Computed values

PBE run on orthorhombic CuGe3Te4 [Cmmm, No. 65], uniaxially strained by +0.8% along [001] finished: longest distance from Ge to its first shell of neighbours = 3.013 Å, mean transverse strain = -0.230 %
PBE run on SnGeO2S2 [Cmmm], at 12 GPa finished: longest distance from Ge to its first shell of neighbours = 1.938 Å, change in volume = -9.167 %
PBEsol run on monoclinic GeNi2Pt2Si3 [Pm, No. 6], (001)-plane biaxial strain: +1.6% finished: longest distance from Ge to its first shell of neighbours = 2.858 Å, strain normal to the (001) plane = -1.611 %
r2SCAN run on triclinic GeO8Si2Sn [P1, No. 1], (001)-plane biaxial strain: -1.5% finished: longest distance from Ge to its first shell of neighbours = 1.754 Å, strain normal to the (001) plane = 0.620 %
PBEsol run on HfCo5NiGe6 [Cmm2], +2.25% uniaxial strain along [100] finished: longest distance from Ge to its first shell of neighbours = 2.648 Å, mean transverse strain = -0.499 %
r2SCAN run on Sn3Ge4Te7 [C2/m], -3% biaxial strain in the (010) plane finished: longest distance from Ge to its first shell of neighbours = 3.002 Å, strain normal to the (010) plane = 1.589 %
PBEsol run on monoclinic GeO6Si2 [C2, No. 5], (001)-plane biaxial strain: +1.2% finished: longest distance from Ge to its first shell of neighbours = 1.760 Å, strain normal to the (001) plane = -0.449 %
PBE run on monoclinic GeN8Si2Sn3 [C2, No. 5], uniaxially strained by -0.8% along [010] finished: longest distance from Ge to its first shell of neighbours = 1.911 Å, mean transverse strain = 0.315 %
r2SCAN run on orthorhombic Ge3Si7Sn4 [Imm2, No. 44], uniaxially strained by +1.5% along [010] finished: longest distance from Ge to its first shell of neighbours = 2.605 Å, mean transverse strain = -0.345 %
PBE run on orthorhombic Ge2HfNiSi2 [F222, No. 22], P = 3 GPa finished: longest distance from Ge to its first shell of neighbours = 2.834 Å, change in volume = -2.462 %
PBEsol run on monoclinic Ge4HfO16Si2Zr [C2/m, No. 12], (001)-plane biaxial strain: -2.25% finished: longest distance from Ge to its first shell of neighbours = 1.917 Å, strain normal to the (001) plane = 2.424 %
PBE run on monoclinic Ge3N8Si3 [C2, No. 5], uniaxially strained by +0.5% along [100] finished: longest distance from Ge to its first shell of neighbours = 1.881 Å, mean transverse strain = -0.123 %
PBE run on orthorhombic Cu12GeSiSn2 [Fmm2, No. 42], (010)-plane biaxial strain: -3% finished: longest distance from Ge to its first shell of neighbours = 2.900 Å, strain normal to the (010) plane = 4.681 %
PBE run on orthorhombic GeMoSi3W [Amm2, No. 38] finished: longest distance from Ge to its first shell of neighbours = 2.675 Å
PBEsol run on orthorhombic FeGe2 (iron digermanide) [Fmmm, No. 69] finished: longest distance from Ge to its first shell of neighbours = 3.118 Å
PBEsol run on monoclinic GeSi [Cc, No. 9], (010)-plane biaxial strain: -3% finished: longest distance from Ge to its first shell of neighbours = 2.439 Å, strain normal to the (010) plane = 1.868 %